DFT results

Compound  Symmetry  Case  Method  Remark  DOS within ~0.2 eV of EF [states/eV per atom]
NaPt4Sb2  R-3m  -  DFT-PBE  -  0.616
HfTa3Si4  Pmm2  under 7.5 GPa  DFT-PBE  -  0.415
NdFeAgSi3  P-6m2  -  DFT-PBE  doubtful: the average over energy may be far from the value at the Fermi level itself, and can even change the other way  1.268
HfTaVSi6  P2  -  PBE+rVV10L  -  0.268